Compound	System	Functional	Result
gaseous Ru(tmm)(CO)3	tmm: trimethylenemethane	PBE0-D3(BJ)	shortest Ru-C distance (centre to ligand) 1.914 Å; longest Ru-C distance (centre to ligand) 2.223 Å; intrinsic atomic orbital charge on the central Ru 0.66 e; Bader charge on the central Ru 0.81 e
gaseous Ru(EtCp)Et(CO)2⁺	doublet, cation of: dicarbonyl(ethyl)(ethylcyclopentadienyl)ruthenium	ωB97X-D3(BJ)	shortest Ru-C distance (center to ligand) 1.907 Å; longest Ru-C distance (center to ligand) 2.267 Å; smallest C-Ru-C angle 78 degrees; largest C-Ru-C angle 101 degrees; smallest C-Ru-EtCp angle 123 degrees; largest C-Ru-EtCp angle 127 degrees
gaseous Ru(PhEt)(tBu-dad)	PhEt: ethylbenzene, tBu-dad: 1,4-di-tert-butyl-1,4-diazabutadiene	PBE0-D3(BJ)	shortest Ru-C distance (centre to ligand) 2.196 Å; longest Ru-C distance (centre to ligand) 2.221 Å; Ru-N distance (centre to ligand) 2.012 Å; intrinsic atomic orbital charge on the central Ru 0.59 e; Bader charge on the central Ru 0.82 e
gaseous Ru(CO)3(OH2)	name: aquatricarbonylruthenium	ωB97X-D3(BJ)	shortest Ru-C distance (center to ligand) 1.832 Å; longest Ru-C distance (center to ligand) 1.907 Å; Ru-O distance (center to ligand) 2.211 Å; smallest C-Ru-C angle 88 degrees; largest C-Ru-C angle 141 degrees; smallest C-Ru-O angle 94 degrees
gaseous RuCpH(CO)2	-	PBE0-D3(BJ)	shortest Ru-C distance (centre to ligand) 1.856 Å; longest Ru-C distance (centre to ligand) 2.273 Å; Ru-H distance (centre to ligand) 1.588 Å; intrinsic atomic orbital charge on the central Ru 0.55 e; Bader charge on the central Ru 0.70 e
gaseous Ru(allyl)I(CO)2⁺	doublet, cation of: (allyl)dicarbonyliodoruthenium	ωB97X-D3(BJ)	shortest Ru-C distance (center to ligand) 1.828 Å; longest Ru-C distance (center to ligand) 2.213 Å; Ru-I distance 2.516 Å; C-Ru-C angle 90 degrees; smallest C-Ru-I angle 95 degrees; largest C-Ru-I angle 103 degrees
gaseous Ru(MeCp)2⁺	doublet, cation of: bis(methylcyclopentadienyl)ruthenium	ωB97X-D3(BJ)	shortest Ru-C distance (center to ligand) 2.170 Å; longest Ru-C distance (center to ligand) 2.270 Å; MeCp-Ru-MeCp angle 178 degrees
gaseous Ru(CO)2(CNMe)	name: dicarbonyl(methyl isocyanide)ruthenium	ωB97X-D3(BJ)	shortest Ru-C distance (center to ligand) 1.788 Å; longest Ru-C distance (center to ligand) 2.024 Å; smallest C-Ru-C angle 87 degrees; largest C-Ru-C angle 175 degrees
gaseous Ru(allyl)Br(CO)⁻	doublet, anion of: (allyl)bromo(carbonyl)ruthenium	ωB97X-D3(BJ)	shortest Ru-C distance (center to ligand) 1.845 Å; longest Ru-C distance (center to ligand) 2.227 Å; Ru-Br distance 2.548 Å; Br-Ru-C angle 99 degrees; Br-Ru-allyl angle 132 degrees; C-Ru-allyl angle 129 degrees
gaseous RuMe4⁻	doublet, anion of: tetramethylruthenium	ωB97X-D3(BJ)	shortest Ru-C distance (center to ligand) 2.011 Å; longest Ru-C distance (center to ligand) 2.136 Å; smallest C-Ru-C angle 98 degrees; largest C-Ru-C angle 152 degrees
gaseous Ru(chd)(CO)3	chd: 1,3-cyclohexadiene	PBE0-D3(BJ)	shortest Ru-C distance (centre to ligand) 1.915 Å; longest Ru-C distance (centre to ligand) 2.203 Å; intrinsic atomic orbital charge on the central Ru 0.64 e; Bader charge on the central Ru 0.76 e
gaseous Ru(allyl)I(CO)2	name: (allyl)dicarbonyliodoruthenium	ωB97X-D3(BJ)	shortest Ru-C distance (center to ligand) 1.804 Å; longest Ru-C distance (center to ligand) 2.197 Å; Ru-I distance 2.616 Å; C-Ru-C angle 89 degrees; smallest C-Ru-I angle 94 degrees; largest C-Ru-I angle 98 degrees
gaseous Ru(PhEt)(chd)	PhEt: ethylbenzene, chd: 1,3-cyclohexadiene	PBE0-D3(BJ)	shortest Ru-C distance (centre to ligand) 2.118 Å; longest Ru-C distance (centre to ligand) 2.235 Å; intrinsic atomic orbital charge on the central Ru 0.58 e; Bader charge on the central Ru 0.62 e
gaseous Ru(CO)2(CNMe)⁻	doublet, anion of: dicarbonyl(methyl isocyanide)ruthenium	ωB97X-D3(BJ)	shortest Ru-C distance (center to ligand) 1.839 Å; longest Ru-C distance (center to ligand) 1.878 Å; smallest C-Ru-C angle 97 degrees; largest C-Ru-C angle 125 degrees
gaseous Ru(CO)3⁻	doublet, anion of: tricarbonylruthenium	ωB97X-D3(BJ)	shortest Ru-C distance (center to ligand) 1.834 Å; longest Ru-C distance (center to ligand) 1.882 Å; smallest C-Ru-C angle 96 degrees; largest C-Ru-C angle 132 degrees
gaseous Ru(EtCp)2	name: bis(ethylcyclopentadienyl)ruthenium	ωB97X-D3(BJ)	shortest Ru-C distance (center to ligand) 2.165 Å; longest Ru-C distance (center to ligand) 2.173 Å; EtCp-Ru-EtCp angle 180 degrees
gaseous Ru(CO)4(OH2)	name: aquatetracarbonylruthenium	ωB97X-D3(BJ)	shortest Ru-C distance (center to ligand) 1.849 Å; longest Ru-C distance (center to ligand) 1.953 Å; Ru-O distance (center to ligand) 2.251 Å; smallest C-Ru-C angle 90 degrees; largest C-Ru-C angle 122 degrees; smallest C-Ru-O angle 90 degrees
gaseous Ru(C4H6)(CO)	name: (butadiene)(carbonyl)ruthenium	ωB97X-D3(BJ)	shortest Ru-C distance (center to ligand) 1.870 Å; longest Ru-C distance (center to ligand) 2.162 Å; C-Ru-C4H6 angle 124 degrees
gaseous Ru(C6H6)(chd)	chd: 1,3-cyclohexadiene	PBE0-D3(BJ)	shortest Ru-C distance (centre to ligand) 2.120 Å; longest Ru-C distance (centre to ligand) 2.226 Å; intrinsic atomic orbital charge on the central Ru 0.58 e; Bader charge on the central Ru 0.62 e
gaseous RuEt(CO)2⁻	singlet, anion of: dicarbonyl(ethyl)ruthenium	ωB97X-D3(BJ)	shortest Ru-C distance (center to ligand) 1.806 Å; longest Ru-C distance (center to ligand) 2.125 Å; smallest C-Ru-C angle 90 degrees; largest C-Ru-C angle 162 degrees
gaseous Ru(CO)4(PF3)⁻	doublet, anion of: tetracarbonyl(trifluorophosphine)ruthenium	ωB97X-D3(BJ)	shortest Ru-C distance (center to ligand) 1.907 Å; longest Ru-C distance (center to ligand) 2.186 Å; Ru-P distance 2.199 Å; smallest C-Ru-C angle 85 degrees; largest C-Ru-C angle 180 degrees; smallest C-Ru-P angle 87 degrees
gaseous Ru(PhEt)(C4H6)	C4H6: butadiene, PhEt: ethylbenzene	PBE0-D3(BJ)	shortest Ru-C distance (centre to ligand) 2.119 Å; longest Ru-C distance (centre to ligand) 2.229 Å; intrinsic atomic orbital charge on the central Ru 0.60 e; Bader charge on the central Ru 0.64 e
gaseous Ru(CO)4(thf)	thf: tetrahydrofuran	PBE0-D3(BJ)	shortest Ru-C distance (centre to ligand) 1.849 Å; longest Ru-C distance (centre to ligand) 1.939 Å; Ru-O distance (centre to ligand) 2.191 Å; intrinsic atomic orbital charge on the central Ru 0.54 e; Bader charge on the central Ru 0.77 e
gaseous Ru(EtCp)Me(CO)⁺	doublet, cation of: carbonyl(ethylcyclopentadienyl)(methyl)ruthenium	ωB97X-D3(BJ)	shortest Ru-C distance (center to ligand) 1.930 Å; longest Ru-C distance (center to ligand) 2.288 Å; C-Ru-C angle 84 degrees; smallest C-Ru-EtCp angle 120 degrees; largest C-Ru-EtCp angle 128 degrees